Calculated properties

We ran r2SCAN on r2SCAN+rVV10 geometries on a free-standing (001) film of 6 cation layers cut from polar orthorhombic (Pca21) ZrO2 (polar axis c, with 2 × (F⁻ added on the positive face and O replaced by F on the negative face) per 27 Å² cell, faces named by its polarization as cut) (remark: not checked against measurements; the film left that phase as it relaxed, and what it became depends on the search) and found that its excess energy normalised to surface area, averaged over both sides, taking the crystal and free HF and H2O at 0 K as zero is -0.273 J m⁻², its energy above the monoclinic bulk (space group P21/c), with HF and H2O referenced to the free molecules at 0 K is -26.0 meV per cation and its vacuum level on the side the polarization points toward minus that on the opposite side is 0.00 eV.
When a free-standing (001) slab of polar orthorhombic (Pca21) HfO2 with 6 cation layers (2 H2O added per 26 Å² cell on each of the two surfaces, polar c axis, (+) and (−) faces those of the as-cut slab) is calculated with LDA on r2SCAN+rVV10 geometries (remark: not checked against measurements; the film left that phase as it relaxed, and what it became depends on the search), the slab energy in excess of the bulk crystal and free H2O at 0 K, divided by the total area of both surfaces is -0.726 J m⁻² and the ΔE vs. bulk m-phase (P21/c) and free H2O at 0 K is -149.4 meV per cation.
We ran LDA on r2SCAN+rVV10 geometries on a free-standing (001) film of 8 cation layers cut from polar orthorhombic (Pca21) Hf0.5Zr0.5O2 (polar axis c, Hf and Zr in alternate planes, with 2 × (O replaced by 2 F) on each face per 26 Å² cell, faces named by its polarization as cut) (remark: not checked against measurements; the film left that phase as it relaxed, and what it became depends on the search) and found that its excess energy normalised to surface area, averaged over both sides, taking the crystal and free HF and H2O at 0 K as zero is -1.621 J m⁻², its energy above the monoclinic bulk (space group P21/c), with HF and H2O referenced to the free molecules at 0 K is -290.6 meV per cation and its vacuum level on the side the polarization points toward minus that on the opposite side is 0.00 eV.